We ran GGA-PBEsol on Cd2GeSiAs3P [P1] and found that its cell volume per atom is 24 Å³/atom. We ran r2SCAN meta-GGA on WMoO6 [R3m] (+1% uniaxial strain along [0001]) and found that its E(ε) − E(0) is 0.649 meV atom⁻¹ and its uniaxial stress σ (positive in tension) is 1.481 GPa.